Simulation summary

At the harmonic transition-state theory on optB88-vdW//rev-vdW-DF2 level, the reaction Ru(EtCp)(dmpd)* → Ru(CH3C(CH2)CHC(CH2)CH2)(EtCp)* + H* on Ru(10-15) precovered with 5.9 O per nm² (1.69 nm² cell, dmpd: 2,4-dimethylpentadienyl) (remark: the same calculation in rev-vdW-DF2 missed its lab check on clean surfaces' barriers; the layer rearranges into a higher form than its reference, and a lower one may exist; the search may have missed a lower arrangement of the layer; may be too fast, as any rise to the separated fragments isn't counted) shows a log10 of the forward rate constant in s⁻¹ (200 °C) of 2.9, a log10 of the forward rate constant in s⁻¹ (300 °C) of 4.6 and a log10 of the forward rate constant in s⁻¹ (400 °C) of 5.8.

At the binary-encounter-Bethe (BEB) theory on G0W0 levels//ωB97X-D3(BJ) level, gaseous SiCl2(OSiH3) (name: dichloro(siloxo)silicon) (remark: this method missed its lab check) shows a peak total electron-impact ionization cross section of 15.2 Å².

At the PBE0-D3(BJ)//ωB97X-D3(BJ) level, the gas-phase ion-pair formation e⁻ + MnCp(CO)(SMe2) → Mn(CO)(SMe2)⁺ + Cp⁻ + e⁻ (remark: not checked against measurements) shows a thermochemical threshold energy at 0 K of 7.02 eV.

At the LAK on r²SCAN geometries level, a Ga atom (bonded to 4 O; to 5 O without the defect; 2.64 Å from the defect) at interstitial H (charge +1; as a hydroxyl; nearest metals Ga at 2.3 Å, Ga at 2.6 Å, In at 2.7 Å, Zn at 3.2 Å and In at 3.2 Å) in amorphous multicomponent oxide with In, Ga and Zn cations in a mole ratio of 4:1:1 (remark: such values missed their lab check; a learned potential made the glass) shows a quadrupole coupling C_Q of ⁷¹Ga of 17.4 MHz.

According to r²SCAN, an O atom (bonded to 3 In; to 3 In and 1 Ga without the defect; 2.35 Å from the defect) at an O vacancy (charge +2; the missing O was bonded to 2 In and 1 Ga; nearest metals Ga at 2.0 Å, In at 2.2 Å, In at 2.6 Å, In at 3.0 Å and Ga at 3.4 Å) in indium gallium oxide (amorphous, 2 In per 1 Ga) (remark: such values missed their lab check; a learned potential made the glass) has a quadrupole coupling C_Q of ¹⁷O of 2.51 MHz and a field-gradient asymmetry η of 0.39.

According to rev-vdW-DF2, the band of the symmetric Si-C stretch of CH3 bonded to Si (mixed with the motion of the slab's own bonds; symmetric Si-O stretch of O bonded to two Si; one mode per cell) at the reacting site after the step O-H* + SiMe3(NMe2) → O-SiMe3* + HNMe2 on dried amorphous SiO2, with strained, exposed Si and 1.4 free OH per nm² (1.5 nm² cell) (remark: one small patch, and a learned potential made the glass; the product may have lower forms) has a mean length of the stretching bonds of 1.870 Å.

At the rev-vdW-DF2 level, O elimination from adsorbed CF₃C(O)₂CHC(CF₃)O, leaving adsorbed hfac and O on Ir(100) (hfac: hexafluoroacetylacetonate) (remark: this method missed its lab check) shows an activation barrier from the adsorbed reactant of 0.30 eV.

At the DD-PBE0 on HSE06 geometries level, Cd at the Ge position in rutile germanium dioxide (space group P4₂/mnm) (charge 0, spin 1, about D2h symmetry, nucleus: O with 3 Ge at 1.88 to 1.89 Å, 4.36 Å from the atom with the most spin, mean of 2 alike) shows an isotropic ¹⁷O hyperfine coupling a of -3.98 MHz, an axial ¹⁷O hyperfine coupling b (A∥ = a + 2b) of -3.65 MHz, a quadrupole coupling eQVzz/h of ¹⁷O of 8.13 MHz and a net spin on the atom (in its Voronoi cell) of 0.039 electrons.